According to r2SCAN+rVV10, the P-3m1 TiSe2(0001)/Pbcn V2C(111) interface has a work of interfacial separation of 2.27 J m⁻², a shortest nearest-neighbour distance across the interface of 2.35 Å and a Φ(TiSe2) − Φ(V2C) of 1.72 eV. At the r2SCAN+rVV10 level, the C2/c SrGeO3(11-1)/C2/m ZnV2O6(001) interface shows a work of interfacial separation of 0.955 J m⁻², a shortest nearest-neighbour distance across the interface of 1.87 Å and a potential step due to the interface dipole of -0.811 eV. At the r2SCAN+rVV10 level, Fm-3m NaF(100) on R-3m BaSiF6(10-10) shows a work of interfacial separation of 0.327 J m⁻², a shortest nearest-neighbour distance across the interface of 2.20 Å and a potential step due to the interface dipole of -1.15 eV. According to r2SCAN+rVV10, the Pm-3m MgAu(110)/Im-3m W(110) interface has a work of interfacial separation of 3.50 J m⁻², a shortest nearest-neighbour distance across the interface of 2.79 Å and a Φ(MgAu) − Φ(W) of -0.777 eV. According to r2SCAN+rVV10, the I4/mmm Bi2O2Te(101)/Pc Ag2ZnSiS4(010) interface has a work of interfacial separation of 0.530 J m⁻², a shortest nearest-neighbour distance across the interface of 2.70 Å and a potential step due to the interface dipole of -1.87 eV. According to r2SCAN+rVV10, the Pnma CaSnO3(001)/I-42d CuInSe2(110) interface has a work of interfacial separation of 1.19 J m⁻², a shortest nearest-neighbour distance across the interface of 2.11 Å and a potential step due to the interface dipole of -0.779 eV. According to r2SCAN+rVV10, the Fm-3m NiSi2(110)/C2/m CuAl(10-1) interface has a work of interfacial separation of 2.04 J m⁻², a shortest nearest-neighbour distance across the interface of 2.21 Å and a Φ(NiSi2) − Φ(CuAl) of 0.339 eV. According to r2SCAN+rVV10, Pt(001) bonded to ScPO4(100) (zircon structure) (remark: this method failed a lab check: a work of adhesion's change between two substrates) has a work of separation (WoS) of 0.820 J m⁻², a work of adhesion (lesser of the work of separation and twice the metal surface energy) of 0.821 J m⁻² and a Young's contact angle of 132 deg.